DFT results

We ran PBE on the (001) face of FeSi-type OsSi (12.0 Å thin film) and found that its E_vac − EF is 4.86 eV.

We ran LDA on the (110) face of zinc-blende InSb (F-43m) (9.4 Å thin film) and found that its ionization potential is 4.78 eV. In experiments on the (110) surface of InSb (F-43m), the ionisation energy is 4.77 eV (single crystal, (110) face, 300 K, p-type, 5e14 cm-3, photoelectric emission).

We ran PBE on the (100) surface of LaCu2Si2 (I4/mmm) (8.3 Å film) and found that its mean nearest-neighbour distance is 2.529 Å, its separation of the film's two opposite outermost atomic planes is 6.382 Å and its minimum interatomic distance is 2.359 Å.

We ran PET-MAD-S 1.6 (machine-learned potential) on orthorhombic ordered W0.75Mo0.25Si2 (Immm) and found that its atomic volume is 13.3 Å3/atom.

When the (110) face of tetragonal ordered PbS0.8Se0.2 (I4/mmm) (11.8 Å thin film) is calculated with LDA, the mean nearest-neighbour distance is 2.767 Å, the separation of the film's two opposite outermost atomic planes is 9.023 Å and the minimum interatomic distance is 2.731 Å.

We ran PBE on a neutral Bi vacancy (VBi) (next to 1 Ga and 3 In) in trigonal Bi3Ga2In (P3m1) (calculated in a cell of 24 atoms) and found that its average outward displacement of the defect's nearest neighbors is -0.378 Å and its max. displacement of host atoms is 0.652 Å.

When the (010) face of orthorhombic TiGeO4 (Cmmm) (12.9 Å thin film) is calculated with PBE0, the ionization potential is 9.39 eV.

We ran r²SCAN on the (110) face of zinc-blende Si0.5Ge0.5 (d_slab = 21.8 Å, hydrogen termination) and found that its ionization potential is 4.51 eV.